formula, symmetry, system, method, remark, result
clean (110) surface of molybdenum, -, "reaction Mo(CO)6 → Mo(CO)5* + CO* at a full inhibitor layer of trimethoxy(phenyl)silane (bound by SiPh(OMe)3 → SiC9H13O3* + ½ H2; 1.3 per nm²), less one molecule per cell,, 1.54 nm² supercell", optB88-vdW//r2SCAN+rVV10, "not checked against measurements; from a constrained structure, not a true saddle", "apparent barrier (transition state vs. separated reactants) -4.66 eV; ΔE‡ shift of the TS level by the inhibitor (inhibited − uninhibited, best site on each) -0.34 eV"
reaction Ir(EtCp)(cod)(g) + 9/2 CH3CH2OH(g) → Ir(s) + 9/2 CH3CHO(g) + 15/2 C2H4(g), -, "cod: 1,5-cyclooctadiene", optB88-vdW//rev-vdW-DF2, "this method missed its lab check, putting depositions too far uphill", "ΔE_el for the reaction 5.77 eV; free energy change of the reaction at 200 °C, 1 bar of each gas -0.67 eV; free energy change of the reaction at 300 °C, 1 bar of each gas -1.83 eV; free energy change of the reaction at 400 °C, 1 bar of each gas -2.98 eV"
amorphous ternary oxide containing indium and zinc in a mole ratio of 1 to 2, -, "12 non-hydroxyl O atoms (those within 4 Å of the defect) at interstitial H (charge +1; as a hydroxyl; nearest metals Zn at 2.4 Å, Zn at 2.6 Å, Zn at 2.6 Å, Zn at 2.6 Å and Zn at 2.7 Å)", r2SCAN meta-GGA, "not checked against measurements; a learned potential made the glass; the structure isn't a minimum in HSE06; without the cell's charged background, about 0.2 eV higher per unit of positive charge", average initial-state O 1s core-level binding energy shift relative to the same atoms in the defect-free structure -0.02 eV
2H-WSe2, P63/mmc, Ba on W's site, r2SCAN+rVV10, this charge state isn't settled, QTAIM charge of the Ba atom with the defect in the 0 charge state 1.13 e; QTAIM charge of the Ba atom with the defect in the -2 charge state 1.07 e
cubic ordered In0.75Al0.25As, P-43m, "B incorporated on the As sublattice (BAs), ordered phase of the alloy", DD-RSH-CAM, -, "d_min(B–Al), q = 0 2.14 Å; magnitude of the B displacement from its lattice site for defect charge 0 0.19 Å; d_min(B–Al), q = -1 2.12 Å; magnitude of the B displacement from its lattice site for defect charge -1 0.10 Å; d_min(B–Al), q = -2 2.10 Å; magnitude of the B displacement from its lattice site for defect charge -2 0.04 Å"
Zr + In system (two neutral atoms in free space), -, "lowest electronic state found, relative to the separated-atom limit", scalar-relativistic PBE0, not checked against measurements, E_int at R = 0.7 Å 973.1 eV; E_int at R = 0.8 Å 577.8 eV; E_int at R = 0.9 Å 352.8 eV; E_int at R = 1 Å 224.2 eV; E_int at R = 1.1 Å 147.2 eV; E_int at R = 1.2 Å 98.75 eV
amorphous Si3N4 with 4.3 NH2 and 4.3 NH per nm², -, "methanesulfonic acid adsorbed, 1.16 nm² cell", rev-vdW-DF2//r2SCAN+rVV10, not checked against measurements; one patch of a glass that a learned potential made; the slab has a lower form, E_ads of the molecule (negative = bound) -1.00 eV
ZnInGaO4, R3m, "Au on Zn's site, ordered model, charge +1, no free-carrier scattering, 1e20 defects/cm³", r2SCAN + T-matrix and Boltzmann transport, "this method missed its lab check on dopants that give free carriers; the defect's scattering is probably a little low; the real, disordered material conducts heat much less well", mean phonon relaxation rate due to defect scattering at 0.5 THz 0.041 ns⁻¹; mean phonon relaxation rate due to defect scattering at 1 THz 0.80 ns⁻¹; mean phonon relaxation rate due to defect scattering at 1.5 THz 6.7 ns⁻¹; mean phonon relaxation rate due to defect scattering at 2 THz 85 ns⁻¹; mean phonon relaxation rate due to defect scattering at 3 THz 75 ns⁻¹; mean phonon relaxation rate due to defect scattering at 4 THz 77 ns⁻¹
clean (111) surface of copper, -, "reaction Mo(NtBu)2(NMe2)2 → C12H29MoN4* + H* (by C-H scission; Mo(NtBu)2(NMe2)2 = bis(tert-butylimido)bis(dimethylamido)molybdenum), in-plane cell area 1.48 nm², pressure of the gas 10 Pa", transition-state theory on rev-vdW-DF2//r2SCAN+rVV10, this method missed its lab check on sticking probabilities; with estimated vibrations, "Arrhenius activation energy of the surface reaction starting from the adsorbed state at 250 °C 0.99 eV; log10[k(250 °C)/s⁻¹] for the adsorbed precursor state reacting 4.3; decadic logarithm of the reverse reaction rate constant, k in s⁻¹, at 250 °C 7.3; log10 of the fraction of impinging molecules that react at 250 °C -7.0"
zinc-blende BN, -, Si interstitial defect (Si_i), DD-RSH-CAM, a lower state may be missing; the guest may have taken a host atom's site; this method missed its lab check, transition level ε(4+/2+) measured from the VBM 1.37 eV; transition level ε(4+/2+) measured down from the CBM 5.17 eV; transition level ε(2+/0) measured from the VBM 3.34 eV; transition level ε(2+/0) measured down from the CBM 3.20 eV
atomic H adsorbed on Ru(10-15) precovered with 1.8 PhEt per nm², -, "1.69 nm² cell, PhEt: ethylbenzene", rev-vdW-DF2, this method missed its lab check on clean surfaces; the clean surface's cell may differ in width, ΔE_ads relative to the clean surface (positive = weaker adsorption) 0.00 eV
wurtzite ZnO, -, "As incorporated on the O sublattice (AsO), charge state 0, total spin 1/2, point group approx. Cs", DD-PBE0 on HSE06 geometries, -, N↑ − N↓ summed over all As atoms 0.53 electrons; N↑ − N↓ summed over all O atoms 0.27 electrons; N↑ − N↓ summed over all Zn atoms 0.21 electrons
m-ZrO2, -, "Sn incorporated on the Zr sublattice (SnZr), charge +1, spin 1/2, about C1 symmetry, nucleus: O with 2 Zr at 2.07 to 2.10 Å and 1 Sn at 2.11 Å, 2.71 Å from the atom with the most spin", HSE06 hybrid DFT, -, net p-electron spin within the atom's projector augmented-wave sphere 0.034 electrons
Sc-doped monoclinic Hf0.5Zr0.5O2 (P21/c) with Sc on 6.25% of cation sites and charge-compensating vacancies on 1.56% of O sites, -, "in-plane lattice fixed to the polar phase's (111) plane at +2% biaxial strain, most stable orientation of this phase, one Hf15Zr15Sc2O63 special quasirandom structure", HSE06 on r2SCAN+rVV10 geometries, not checked against measurements, calculated bandgap energy (counting any defect levels) 5.15 eV
"beryllium- and tin-codoped wurtzite GaN, with 25% and 25% of cation sites occupied, respectively", -, "no applied stress, one SQS realization with cell contents Ga24Be12Sn12N48, uniformly poled (one domain)", r2SCAN meta-GGA, the same calculation in r2SCAN+rVV10 missed its lab check, "piezo coefficient d33 4.3 pm/V; piezo coefficient d31 -2.0 pm/V; piezo coefficient d15 -2.3 pm/V; clamped-film piezoelectric coefficient d33,f along c 3.13 pm/V"
"Y- and Nb-codoped o-ZrO2 (Pca2₁), Y at 6.25% and Nb at 6.25% of the cation sublattice", -, "zero stress, single Zr28Y2Nb2O64 SQS, single domain, axis 1 ∥ long axis, axis 3 ∥ P (fluorite reference)", DFT (PBEsol), not checked against measurements, stiffness coefficient C44 79 GPa; stiffness coefficient C55 81 GPa; stiffness coefficient C66 116 GPa
otherwise H-terminated Si(001)-(2×1), -, "reaction Si2H6(g) → Si2H5* + H* (dissociative adsorption) at the two atoms of one dimer (bare Ge and bare Ge), 2.36 nm² surface cell", r2SCAN+rVV10, not checked against measurements, "adsorption energy before reaction, E(adsorbed) − E(separated) -0.43 eV; reaction energy from separated reactants to product -1.90 eV"
"slab model of the tetragonal HfO2 (100) surface (P42/nmc, free-standing, 8 cation layers)", -, "3 adsorbed HCl per face per 37 Å² surface unit cell, indices based on a 3.6 × 3.6 × 5.2 Å unit cell", r2SCAN on r2SCAN+rVV10 geometries, not checked against measurements, "surface formation energy (mean of both faces, relative to the crystal and free HCl at 0 K) -0.30 J/m2; ΔE vs. bulk m-phase (P21/c) and free HCl at 0 K 62.4 meV per cation; energy of the parent bulk crystal relative to the bulk monoclinic (P21/c) phase 147.5 meV per cation"
Langmuir–Hinshelwood step HCl* + O* → OH* + Cl* on Si-terminated tetragonal MoSi2(112), -, -, harmonic transition-state theory on r2SCAN+rVV10//rev-vdW-DF2, the same calculation in rev-vdW-DF2 missed its lab check on barriers; the surface itself rearranges, "log10(k_f/s⁻¹) at 200 °C, per site at unit coverages 12.7; log10(k_f/s⁻¹) at 300 °C, per site at unit coverages 12.5; log10(k_f/s⁻¹) at 400 °C, per site at unit coverages 12.3; log10 of the reverse rate constant in s⁻¹ at 300 °C, per site at unit coverages -2.8"
gas-phase reaction IrCp(C2H4)(CO) → IrCp(CO) + C2H4, -, -, a collision-limit estimate on ωB97M(2)//PBE0-D3(BJ), not checked against measurements; a ground state's spin is unsure, "upper-bound log10 k(p→∞) at 200 °C, with k in s⁻¹ -10.7; upper-bound log10 k(p→∞) at 300 °C, with k in s⁻¹ -5.5; upper-bound log10 k(p→∞) at 400 °C, with k in s⁻¹ -1.8"
diamond cubic Si, -, "Li interstitial defect (Li_i), +1 charge state, excluding phonon scattering by free carriers", r2SCAN + T-matrix and Boltzmann transport, this method missed its lab check on dopants that give free carriers, defect density required to reduce the lattice thermal conductivity by 10% at room temperature 4.9e+19 cm⁻³
the gas-phase ion-pair formation e⁻ + V(NEtMe) → V⁻ + NEtMe⁺ (rearranged) + e⁻, -, -, ωB97M-V//ωB97X-D3(BJ), not checked against measurements, thermochemical threshold at 0 K 7.49 eV
the aqueous cleavage of the Si-C bond of Si(OH)F2-CH3 (a cluster model of a low-k organosilicate) by acid hydrolysis with H3O⁺, -, "3 further explicit waters, etchant at 1 mol/L, associative path", DLPNO-CCSD(T)/CBS//B3LYP-D4 plus ωB97M-V/SMD solvation, "this method missed its lab check; probably too high, as the hydronium must stay beside the bond", "complexation free energy at 25 °C (reactant complex minus separated reactants) 33.8 kJ mol⁻¹; free energy ΔG of the reaction intermediate referenced to infinitely separated reactants (adduct, 25 °C) 72.1 kJ mol⁻¹; ΔG(TS2) vs. separated reactants (Si–C scission, 3 H transfers, 25 °C) 202.1 kJ mol⁻¹; relative Gibbs energy of the post-reaction complex (25 °C, separated reactants as zero) -40.6 kJ mol⁻¹"
the gas-phase reaction Sn(OH)4 → Sn(OH)3 + OH, -, -, a collision-limit estimate on r2SCAN-D4//PBE0-D3(BJ), not checked against measurements, "upper-bound log10 k(p→∞) at 200 °C, with k in s⁻¹ -20.2; upper-bound log10 k(p→∞) at 300 °C, with k in s⁻¹ -13.6; upper-bound log10 k(p→∞) at 400 °C, with k in s⁻¹ -8.9"
gas-phase reaction Ti(N(CH3)2)2Cl2 → TiH(N(CH3)2)Cl2 + CH3NCH2, -, -, r2SCAN+rVV10//PBE0-D3(BJ), not checked against measurements, Δ_rH(298 K) 234.7 kJ mol⁻¹
H in place of one Si atom 4.4 Å below the Si-terminated C54-TiSi2(111) surface, -, "axes a < b < c, H sits at the side of the vacancy, whose formation is included", RPBE on rescaled rev-vdW-DF2 geometries, the same calculation in rev-vdW-DF2 missed its lab check on pure metals; the clean surface is partly reconstructed, "substitution energy (H taken from gaseous ½ H2, Si returned to solid Si) 1.92 eV"
the reaction cyclo[CH(SiH)CHCHCHCH]* → (Cp)* + SiH* on Si-terminated TiSi(210) (axes b < c < a), -, -, RPBE//rev-vdW-DF2, -, "E_TS − E_IS, with the adsorbed reactant as initial state 0.70 eV"
zinc blende Al0.67Sc0.33N with Lu on 16.7% of the cation sites, -, "stress-free, one quasi-random Al24Sc16Lu8N48 cell", r2SCAN+rVV10, -, average volume per cation 25.14 Å^3
"layered hexagonal (held flat) AlN with B on 16.7% of the cation sites, with the dopants filling adjacent basal planes in turn", -, "stress-free, Al40B8N48 cell", r2SCAN+rVV10, -, average volume per cation 19.48 Å^3; c-to-a ratio 1.394
clean RuAl(110), -, "intact adsorbed NH, surface concentration Γ = 1.00 nm⁻²", r2SCAN on r2SCAN+rVV10 geometries, -, surface work function in the presence of the adsorbate 4.52 eV
O adatom on free-standing monolayer GeS (puckered), -, -, r2SCAN+rVV10, the same atoms are lower as another defect; an unsure charge correction; such values missed their lab check, transition level ε(2+/0) measured from the VBM -0.61 eV; transition level ε(2+/0) measured down from the CBM 2.59 eV; ε(+2/0) vs. vacuum -5.95 eV; transition level ε(0/2−) measured from the VBM 1.82 eV; transition level ε(0/2−) measured down from the CBM 0.16 eV; ε(0/-2) vs. vacuum -3.51 eV
an isolated pair of neutral Al and Zn atoms, -, lowest electronic state found, scalar-relativistic r2SCAN, -, HOMO level at 1.8 Å separation -4.36 eV; HOMO level at 2 Å separation -4.11 eV; HOMO level at 2.2 Å separation -3.90 eV; HOMO level at 2.4 Å separation -3.74 eV